Computed values

Task: estimate the mBEEF result for the $\mathrm{Pb_{Sb}}$ defect (4-fold site) in LaIrPdSb$_2$ in Cmme (1 in 12) (remark: doubtful: it includes the strain energy of another functional's geometry).
Answer: substitution energy 1.20 eV

Q: What does r2SCAN+rVV10 give for Rh$_3$Ni$_2$CuAl$_6$ in C2/m?
A: The calculated band gap is 0.00 eV.

Task: estimate the SG4 result for the neutral $\mathrm{V_{Zn}}$ defect in ScPdZn$_4$ in F-43m (24-atom cell, from the pure elements) (remark: doubtful: it includes the strain energy of another functional's geometry).
Answer: formation energy 0.23 eV

Task: estimate the r²SCAN result for the neutral $\mathrm{Ag_{i}}$ defect in rocksalt indium arsenide in Fm-3m (32-atom cell, In-rich).
Answer: formation energy 0.52 eV

Q: What does PET-OMat-S (machine-learned potential) give for Hg substituting for Cd (site 4 of 7) in Cd7SSe2Te4 in Cm (1 in 14)?
A: The substitution energy is 0.87 eV.

Task: estimate the optB86b-vdW result for Re on the Sn site in SnSb₂Te₄ in R3̄m (1 in 4) (remark: doubtful: it includes the strain energy of another functional's geometry).
Answer: substitution energy 3.21 eV

Task: estimate the r2SCAN+D3(BJ)-ATM+SOC result for La$_2$AgAl$_7$ in P-4m2.
Answer: density of states within about 0.4 eV of the Fermi level 0.324 states/eV per atom

Q: What does BEEF-vdW give for a Ba$_3$MoO$_6$(010) slab in C2/m (12.1 Å film) (remark: doubtful: the cells may differ in a second way, such as a distortion that only some of them made, so their differences needn't come from the stated change)?
A: The ionization potential is 4.87 eV.